First-principles data

1. a-Al3O3N, one Kr atom, solute at rest in its lowest-energy site in one amorphous cell, centred 1.56 Å from the nearest atom of the solute-free host, minimum solute–host separation r(Kr–O) = 2.78 Å: r2SCAN+rVV10 (remark: a learned potential made the glass; bonds of the glass change) Kr Bader charge -0.04 e, max. atomic displ. (host atoms) 1.35 angstrom, ΔE_strain of the amorphous host 0.88 eV, deformation energy E_def remaining after guest removal 0.47 eV
2. Os-for-Pd substitution in suspended single-layer penta-PdSe2: HSE06 (remark: such sites, shapes and spins missed their lab check) μ_spin, net, at charge +1 3 μB, d(Os–Se) to the nearest neighbour at q = +1 2.42 angstrom, QB(Os) at q = +1 0.63 e, μ_spin, net, at charge 0 2 μB, d(Os–Se) to the nearest neighbour at q = 0 2.41 angstrom, QB(Os) at q = 0 0.49 e
3. rhombohedral MoS2, Be_Mo center: G₀W₀@r2SCAN + r2SCAN+rVV10 relaxation energies (remark: a lower state may be missing; a doubtful quasiparticle; not converged with the cell's size; not checked against measurements) (-/2-) charge transition level above the VBM 0.90 eV
4. clean Cu(111), reaction Br* + H* → HBr (ligand's removal by adsorbed hydrogen; following HBr → Br* + H*), lateral cell area of 0.88 nm²: r2SCAN+rVV10 (remark: not checked against measurements) energy of reaction to the separated products 1.99 eV
5. F at the coincidence interface of Ru(0001) with Si-terminated 3C-SiC(111), one solute atom per 0.76 nm², matched at 4:3 surface cells, rotated by 30°, SiC strained by 1.4% and 1.4%: r2SCAN (remark: not checked against measurements; an idealized interface, with no sites tried inside the SiC; includes a transfer of charge that parted faces wouldn't have) ΔE_seg^s, bulk Ru substitutional site → SiC fracture surface (negative if segregation is favored) -7.47 eV
6. (0001) face of beta-Si3N4 bearing 6.0 chlorine atoms and 6.0 NH groups per square nanometer, etch step (*N)SiCl3 + HCl(g) + H2O(g) → *NH + H2O(g) + SiCl4(g) (HCl breaking the last Si-N back bond, with H2O as the proton's relay; once the site has reacted with 2 HCl), 1.50 nm² slab model: HSE06-D3(BJ)//r2SCAN+rVV10 (remark: not checked against measurements; includes the strain of a crowded layer) pre-reaction coadsorption energy of the two molecules (negative values indicate binding) -0.63 eV, ΣE(isolated products) − ΣE(isolated reactants) -0.91 eV, adsorbed product complex energy with respect to the isolated reactants -1.83 eV, E(both gaseous products desorbed) − E(both adsorbed) 0.91 eV
7. AlF3, Al recoil, α-AlF3, 6 F neighbours, 176-atom supercell at 0 K, PKA direction ≈3° from [11-20], 38° from the closest bond direction, impact parameter 0.2 Å with the Al atom 4.8 Å ahead: r2SCAN molecular dynamics (remark: not checked against measurements) stored energy E_stored of the relaxed displacement damage from a primary knock-on atom of 61.6 eV 11.06 eV
8. clean Al(111), ordered monolayer of the thiol C11H22S (R-SH → RS* + ½ H2, R = undec-10-enyl), coverage 3.63 molecules nm⁻², 1 per surface cell: optB88-vdW on rev-vdW-DF2 geometries (remark: this kind of calculation missed its lab check; such changes were mostly too negative; noisy by about 0.05 eV; a thicker slab binds a little more weakly) work function change upon coating -0.53 eV